3R-MoSe2, atomically thin sheet, 2L by PBE+D3(BJ) -> mean distance to the nearest neighbour 2.527 Å, height between the outermost atoms 9.703 Å, mean spacing of the layers 6.354 Å
tetragonal rutile VO2, (001) facet, d_slab = 8.2 Å by DFT (LDA) -> mean distance to the nearest neighbour 1.807 Å, distance between the film's outermost nuclei 6.938 Å, shortest distance between two atoms 1.772 Å
In2AlNP2 (P3m1), (11-20) surface, 5.8 Å film by DFT-r2SCAN -> mean distance to the nearest neighbour 2.227 Å, distance between the film's outermost nuclei 4.692 Å, shortest distance between two atoms 2.077 Å
orthorhombic CuS, (001) facet, d_slab = 5.5 Å by DFT-PBE -> mean distance to the nearest neighbour 2.207 Å, distance between the film's outermost nuclei 3.081 Å, shortest distance between two atoms 2.207 Å
cesium magnesium cadmium bromide (Cs2MgCdBr6) (#164), (10-10) facet, d_slab = 19.7 Å by DFT-r2SCAN -> mean distance to the nearest neighbour 2.912 Å, distance between the film's outermost nuclei 17.74 Å, shortest distance between two atoms 2.667 Å
chromium zinc telluride (CrZnTe2) (#166), (11-20) facet, d_slab = 3.9 Å by DFT-PBEsol (remark: not the ground state) -> mean distance to the nearest neighbour 2.586 Å, distance between the film's outermost nuclei 2.474 Å, shortest distance between two atoms 2.562 Å
cesium bismuth fluoride (CsBiF6) (#148), (11-20) facet, d_slab = 4.0 Å by DFT-PBEsol -> mean distance to the nearest neighbour 2.132 Å, distance between the film's outermost nuclei 2.974 Å, shortest distance between two atoms 2.007 Å
lanthanum yttrium telluride (LaYTe6) (#38), atomically thin sheet, 2L by PBE+D3(BJ) -> mean distance to the nearest neighbour 3.131 Å, height between the outermost atoms 22.11 Å, mean spacing of the layers 12.84 Å
indium nitride (InN), slab model of the (11-20) surface, roughly 7 Å in thickness, outermost In sites occupied by Ga by DFT-PBEsol -> mean distance to the nearest neighbour 1.932 Å, height between the outermost atoms 4.780 Å, distance from a replaced site to the nearest atom of the rest of the film 1.849 Å
cobalt nickel silicide (Co2NiSi6) (#139), (100) facet, d_slab = 5.7 Å by DFT-PBE -> mean distance to the nearest neighbour 2.304 Å, distance between the film's outermost nuclei 3.812 Å, shortest distance between two atoms 2.284 Å
ordered Zr0.5Ti0.5N (#166), (10-10) facet, d_slab = 3.6 Å by DFT-PBEsol -> mean distance to the nearest neighbour 2.050 Å, distance between the film's outermost nuclei 2.447 Å, shortest distance between two atoms 1.975 Å
PbNiI4 (C2/m), sheet, 2 layers by rev-vdW-DF2 -> mean distance to the nearest neighbour 2.861 Å, height between the outermost atoms 10.08 Å, mean spacing of the layers 6.561 Å